DFT results

Within LDA, a neutral vacancy on the gold sublattice (VAu) in Au4In5Sn3 (Fmm2) (simulation box of 24 atoms) (remark: doubtful) is found to have a density of states within about 0.4 eV of the Fermi level of 0.370 states/eV per atom. A neutral vacancy on the indium sublattice (VIn) (site 6 of 6) in In3N2P (P3m1) (simulation box of 36 atoms) was studied in HSE06, where its density of states within about 0.4 eV of the Fermi level equals 0.274 states/eV per atom. The (001) facet of V2MoGe6 (C222) (19.7 Å thin film) was studied in PBEsol, where its mean distance to the nearest neighbour equals 2.552 Å, its distance between the film's outermost nuclei equals 17.89 Å and its shortest distance between two atoms equals 2.468 Å. The (110) facet of Co4AgAl5 (P4/mmm) (8.0 Å thin film) was studied in r²SCAN, where its density of states within about 0.2 eV of the Fermi level equals 0.557 states/eV per atom. The (100) facet of MgPt5Pd2 (I4/mmm) (5.8 Å thin film) was studied in r²SCAN, where its work function equals 5.1 eV. A neutral vacancy on the nickel sublattice (VNi) (site 2 of 2) in MnNi6Zn (P4/mmm) (simulation box of 32 atoms) was studied in PBEsol, where its density of states within about 0.4 eV of the Fermi level equals 1.246 states/eV per atom, its spin polarisation near the Fermi level equals -4.26 %, its net spin moment of the cell equals 20.89 μB and its largest spin moment on one atom equals 3.063 μB. A two-dimensional structure of SnSiTe3 (P-31m) (1 ML) was studied in N12, where its work function equals 4.6 eV. Within GW (G0W0 from PBEsol), GeBi2S2Te2 (R3m) is found to have a calculated band gap of 1.0 eV.